When MgCd2HgS4 [Cm] is calculated with GGA-PBEsol, the hole mass (harmonic mean over directions) is 0.317 m_e. We ran GGA-PBE on MgNiO2 [C2/m] (remark: doubtful) and found that its hole mass (harmonic mean over directions) is 3.372 m_e, its shear modulus (Hill average) is 98.59 GPa, its Young's modulus (Hill average) is 247.7 GPa and its largest spin moment on one atom is 1.449 μB. When PbZnO2 [P4/nmm] is calculated with r²SCAN, the hole mass (harmonic mean over directions) is 0.803 m_e. We ran PBE+D3(BJ) on Ga3AlP4 [Pmm2] ([001] axis strained uniaxially by -2%) and found that its hole mass (harmonic mean over directions) is 0.254 m_e, its energy relative to the unstrained cell is 2.288 meV/atom and its uniaxial stress, positive in tension is -1.716 GPa. When K5CsS6 [Amm2] is calculated with GGA-PBE (remark: doubtful), the hole mass (harmonic mean over directions) is 2.895 m_e. When In2Ga3AlN6 [Cm] ((100) plane strained biaxially by +1.5%) is calculated with GGA-PBEsol, the hole mass (harmonic mean over directions) is 0.282 m_e, the energy relative to the unstrained cell is 5.860 meV/atom and the mean in-plane stress, positive in tension is 5.008 GPa. We ran GGA-PBEsol on Li2CuTeS3I [Cm] (+2% biaxial (010) strain at constant perpendicular cell length) and found that its hole mass (harmonic mean over directions) is 0.743 m_e. We ran PBE+D3(BJ) on CdZn3Se4 [Cm] (at 12 GPa) and found that its hole mass (harmonic mean over directions) is 0.299 m_e. We ran GGA-PBEsol on InGaAl2O6 [R3] ([0001] axis strained uniaxially by -1.2%) (remark: doubtful) and found that its hole mass (harmonic mean over directions) is 1.633 m_e. When ScCu3In2O6 [C2/m] (-0.75% uniaxial strain along [100]) is calculated with GGA-PBE (remark: doubtful), the hole mass (harmonic mean over directions) is 3.436 m_e. When GeSiO4 [I4_1md] ([110] axis strained uniaxially by +0.5%) is calculated with GGA-PBEsol, the hole mass (harmonic mean over directions) is 1.249 m_e, the energy relative to the unstrained cell is 0.105 meV/atom and the uniaxial stress, positive in tension is 1.129 GPa. We ran GGA-PBEsol on VCoSi [F-43m] ((001) plane strained biaxially by -3%) and found that its hole mass (harmonic mean over directions) is 0.622 m_e, its energy relative to the unstrained cell is 28.69 meV/atom and its mean in-plane stress, positive in tension is -12.18 GPa. We ran BLYP on SnHfSi2O8 [Imm2] and found that its hole mass (harmonic mean over directions) is 1.647 m_e. When MgInAlO4 [Imma] is calculated with GGA-PBE, the hole mass (harmonic mean over directions) is 1.466 m_e. When nordenskiöldine (CaB2SnO6) is calculated with GGA-PBEsol, the hole mass (harmonic mean over directions) is 2.440 m_e. When CdZn4O5 [I-4m2] (constrained to the MgZn4O5 lattice) is calculated with AM05 (remark: doubtful), the hole mass (harmonic mean over directions) is 0.337 m_e. When Ti2GeSiO8 [C2/m] (constrained to the Sn2GeSiO8 lattice) is calculated with GGA-PBEsol, the hole mass (harmonic mean over directions) is 1.711 m_e. We ran revPBE on Pb3SnTi2O9 [Cmmm] (remark: doubtful) and found that its hole mass (harmonic mean over directions) is 0.555 m_e. When Ga3AlPAs3 [R3m] (+2% biaxial (0001) strain at constant perpendicular cell length) is calculated with GGA-PBEsol, the hole mass (harmonic mean over directions) is 0.116 m_e, the energy relative to the unstrained cell is 9.262 meV/atom and the mean in-plane stress, positive in tension is 3.344 GPa. When ScLuO3 [R-3c] is calculated with GGA-PBEsol, the hole mass (harmonic mean over directions) is 0.813 m_e. When Ge2Si3 [R3m] ((0001) plane strained biaxially by +2%) is calculated with LDA, the hole mass (harmonic mean over directions) is 0.146 m_e. When SnPbO3 [Amm2] is calculated with GGA-PBEsol (remark: doubtful), the hole mass (harmonic mean over directions) is 0.989 m_e. We ran mBJ on MgCdZn4O6 [Cm] (-2.4% uniaxial strain along [010]) and found that its hole mass (harmonic mean over directions) is 1.152 m_e. We ran LDA on In3AlN4 [P3m1] (remark: doubtful: the gap is so narrow that the bands may be inverted) and found that its hole mass (harmonic mean over directions) is 0.141 m_e.